First-principles data

When Hf₆Al₂CN in C2/m, no. 12 is calculated with PET-MAD-S 1.6 (machine-learned potential), the polycrystalline transverse sound velocity is 2.840 km s⁻¹ and the Debye temperature derived from elastic moduli is 364.3 K.
We ran PET-MAD-S 1.6 (machine-learned potential) on Ti2Ru2IrRhAl2 in I4mm and found that its polycrystalline transverse sound velocity is 3.378 km s⁻¹ and its Debye temperature derived from elastic moduli is 463.2 K.
When Cd6TeSSe4 in Cm is calculated with PET-MAD-S 1.6 (machine-learned potential), the polycrystalline transverse sound velocity is 1.571 km s⁻¹ and the Debye temperature derived from elastic moduli is 171.2 K.
We ran r²SCAN on Ta2VB6 in R-3m and found that its polycrystalline transverse sound velocity is 4.715 km s⁻¹ and its Debye temperature derived from elastic moduli is 752.7 K.
When Al₅P₃As₂ in R3m, no. 160 is calculated with PBE, the polycrystalline transverse sound velocity is 3.922 km s⁻¹ and the Debye temperature derived from elastic moduli is 463.8 K.
We ran SevenNet-l3i5 (machine-learned potential) on NiIr₃ in Pm-3m, no. 221 and found that its polycrystalline transverse sound velocity is 2.394 km s⁻¹ and its Debye temperature derived from elastic moduli is 335.2 K.
When Rb3NaMg4F12 in Im-3m is calculated with SevenNet-0 (machine-learned potential), the polycrystalline transverse sound velocity is 3.208 km s⁻¹ and the Debye temperature derived from elastic moduli is 444.0 K.
We ran SevenNet-l3i5 (machine-learned potential) on In4Al2PAs5 in Cm and found that its polycrystalline transverse sound velocity is 2.340 km s⁻¹ and its Debye temperature derived from elastic moduli is 259.3 K.